According to transition-state theory on HSE06-D3(BJ)//r2SCAN+rVV10, the reaction O-[C4H12NSi]* + HfCp2Cl2 → O-Hf(C5H5)2Cl* + [C4H12NSi]Cl (HfCp2Cl2 = dichlorobis(cyclopentadienyl)hafnium) at a full inhibitor layer of bis(dimethylamino)dimethylsilane (bound by SiMe2(NMe2)2 + H* → SiC4H12N* + C2H7N; 2.1 per nm²), less one molecule per cell, on amorphous SiO₂ surface with an OH density of 4.1 nm⁻² (1.45 nm² supercell, gas pressure 10 Pa) (remark: not checked against measurements; a spectator ligand has slipped on or left its metal; one patch of a glass that a learned potential made; the reference layer relaxed to a lower form; the slab has a lower form; with estimated vibrations) has a log₁₀ of the net reaction rate per surface site (s⁻¹) at 150 °C, side reactions ignored of -28.8, a log₁₀ of the net reaction rate per surface site (s⁻¹) at 250 °C, side reactions ignored of -23.7 and a log₁₀ of the net reaction rate per surface site (s⁻¹) at 350 °C, side reactions ignored of -20.2.